{"compound": "substrate-free Hf0.5Zr0.5O2 film 6 cation layers thick, cut parallel to the (100) plane of the non-polar Pbcn crystal", "system": "Miller indices referred to a 4.9 × 5.7 × 5.2 Å cell, alternating Hf and Zr planes, clean surface", "method": "one-shot HSE06 on r²SCAN+rVV10 orbitals and geometries", "remark": "not checked against measurements", "surface energy (mean of both faces) [J/m²]": 1.89, "energy relative to the bulk monoclinic (P21/c) phase [meV per cation]": 664.2, "energy of the crystal that it was cut from relative to the bulk monoclinic (P21/c) phase [meV per cation]": 82.2}
{"compound": "free-standing (110) slab of monoclinic (P21/c) ZrO2 with 8 cation layers", "system": "after adsorption of 3 H2O per 39 Å² on each of the two surfaces", "method": "r²SCAN on r²SCAN+rVV10 geometries", "remark": "the same calculation in r2SCAN+rVV10 missed its lab check", "surface energy (mean of both faces, relative to the crystal and free H2O at 0 K) [J/m²]": -0.31, "energy change from the bare film (per H2O taken up, negative if favorable) [eV]": -1.444}
{"compound": "free-standing (110) slab of tetragonal (P42/nmc) HfO2 with 6 cation layers", "system": "-1.5% biaxially strained bare slab, indexed to a 3.6 × 3.6 × 5.2 Å cell", "method": "r²SCAN on r²SCAN+rVV10 geometries", "remark": "not checked against measurements; it may have no barrier to the lower form; only metastable", "surface energy (mean of both faces, relative to the equally strained crystal) [J/m²]": 1.88, "energy relative to the bulk monoclinic (P21/c) phase without strain [meV per cation]": 673.5, "magnitude of the difference between its faces' vacuum levels [eV]": 0.01}
{"compound": "a free-standing (112) film of 6 cation layers cut from anatase (I41/amd) TiO2", "system": "with 3 H2O taken up on each face per 29 Å² cell", "method": "PBEsol on r²SCAN+rVV10 geometries", "remark": "the same calculation in r2SCAN+rVV10 missed its lab check", "surface energy (mean of both faces, relative to the crystal and free H2O at 0 K) [J/m²]": -0.72, "energy change from the bare film (per H2O taken up, negative if favorable) [eV]": -0.969}